Computed values

rev-vdW-DF2 gives an ordered monolayer of the aminosilane C8H21NSi (O-H* + R-SiMe2(NMe2) → O-SiMe2R* + HNMe2, R = butyl) on hydroxylated monoclinic HfO2(001), with 7.6 bridging OH per nm² (2.53 molecules per nm², 2 per cell) (remark: this kind of calculation missed its lab check) a monolayer thickness (top atom of the uncoated surface to top atom of the molecules, excluding H) of 5.8 Å.
rev-vdW-DF2 predicts that an ordered monolayer of the phosphonic acid C18H39O3P (R-PO(OH)2 → RPO3H* + ½ H2, R = octadecyl) on bare Cu(110) substrate (coverage 3.19 molecules nm⁻², 2 per surface cell) (remark: this kind of calculation missed its lab check) has a monolayer thickness (top atom of the uncoated surface to top atom of the molecules, excluding H) of 16.2 Å.
rev-vdW-DF2 predicts that an ordered monolayer of the phosphonic acid C7H9O3P (R-PO(OH)2 → RPO3H* + ½ H2, R = benzyl) on clean (100) facet of TiN (coverage 3.2 molecules nm⁻², 2 per surface cell) (remark: this kind of calculation missed its lab check) has a monolayer thickness (top atom of the uncoated surface to top atom of the molecules, excluding H) of 7.2 Å.